Calculated properties

[r2SCAN] monoclinic KH3P2O6 (space group P2_1/c): Vzz(K) = 1.60 ×10²¹ V/m², quadrupole asymmetry parameter for potassium = 0.88, magnitude of e²qQ/h at the K site = 2.33 MHz, maximum potassium nuclear quadrupole resonance (NQR) frequency = 1.31 MHz
[r2SCAN] tetragonal La8Ir5Cu (space group I-4): elastic constant C11 = 103 GPa, elastic constant C12 = 41.9 GPa, elastic constant C13 = 47.9 GPa, elastic constant C33 = 108 GPa, elastic constant C44 = 13.5 GPa, elastic constant C66 = 8.3 GPa